{"compound": "tetragonal Pt2Si2TiZr", "space_group": "#115", "system": "-1.6% biaxial strain in the (100) plane", "method": "HSE06 hybrid DFT", "calculated direct gap Eg,dir [eV]": 1.692}
{"compound": "Fr3Cs3H2Cl4", "space_group": "C2/m", "method": "r2SCANh", "calculated direct gap Eg,dir [eV]": 3.892}
{"compound": "tetragonal Na2O", "space_group": "#136", "method": "HSE06 hybrid DFT", "calculated direct gap Eg,dir [eV]": 2.326}
{"compound": "trigonal Al2SSe3Tl2", "space_group": "#156", "system": "-3% biaxial strain in the (0001) plane", "method": "GW (G₀W₀@HSE06)", "calculated direct gap Eg,dir [eV]": 1.594}